DFT results

When the (C(O) + Ti(Hf)) complex in polar orthorhombic hafnium oxide [Pca2₁, orthorhombic] (charge +2, at a 3-fold site of O, C1 symmetry) is calculated with PBEsol at r2SCAN's lattice, the mean C–O distance (defect C to 2 O neighbours) is 1.462 Å.

When the (N(O) + Fᵢ) complex in low quartz (silica) (net spin 1 μB at charge +1 and 0 μB at charge 0) is calculated with DD-r2SCAN (remark: such barriers missed their lab check, and real ones can be far lower), the classical barrier for hole capture at charge state 0 (configuration-coordinate diagram) is 0.60 eV and the nonradiative hole capture barrier in the Marcus approximation, charge state 0 before capture is 0.45 eV.

When a Ta atom (in C16H40N4Ta, which has no bond to the surface; bonded to 4 N) of reacted Ta(NtBu)(NEt2)3 (turned into C16H40N4Ta (with H from the slab, with no bond to the surface)) on Ru(0001), with a full layer of H in fcc hollows (coverage 0.63 per nm²) is calculated with PBEsol ΔSCF on r2SCAN+rVV10 geometries (remark: not checked against measurements; other products may be lower; a charge-transfer final state, so the main line may lie higher; less sure for a transition metal in a compound), the core-level Ta 4f7/2 binding-energy shift (relative to Ta bonded to 4 N in gaseous Ta(NtBu)(NEt2)3, after adding the adsorbate-free surface's work function) is 1.06 eV.

When the etch step (*Si)Si(OH)3 + HF(g) → *SiH + SiF(OH)3(g) (HF breaking the last Si-Si back bond; once the site has reacted with 2 H2O) on hydrogen-terminated silicon (110) with one Si-H bond per top-layer atom (1.25 nm² cell) is calculated with r2SCAN+rVV10 (remark: this method missed its lab check on barriers), the activation barrier relative to the adsorbed reactants is 1.57 eV and the saddle-point energy relative to the separated-reactant asymptote is 1.06 eV.